First-principles data

When Ga₂NiCoZrSc in Pmn2₁, orthorhombic (without spin polarization) is calculated with GGA-PBE, the formation energy from the elements is -0.59 eV/atom. When RaBa2Mn2O8 in R-3m is calculated with r²SCAN, the site magnetic moment (max.) is 1.44 μB, the magnetisation μ_0M is 0.00 T and the E(lowest non-FM order) − E(FM) is -4 meV per magnetic atom. When Li2La2V3O10 in I4/mmm is calculated with r2SCAN+U, the total magnetic moment per atom is 0.00 μ_B/atom. When lithium orthoborate in R3, rhombohedral is calculated with HSE, the computed min. direct gap is 7.63 eV. We ran GGA-PBEsol on RuVGe in F4̄3m, cubic and found that its average volume per atom is 15.8 Å³/atom. We ran r2SCAN+D4 on SiNH₆F₂ in P3̄, trigonal and found that its total magnetic moment per atom is 0.00 μ_B/atom. We ran r2SCAN+U on Ni₂CaO₅ in P1̄, triclinic and found that its computed min. direct gap is 1.57 eV. When TiVP in P-62m is calculated with r²SCAN, the density is 5.26 g/cm3, the cohesive energy is 5.36 eV/atom and the D(E_F) is 0.313 per eV per atom.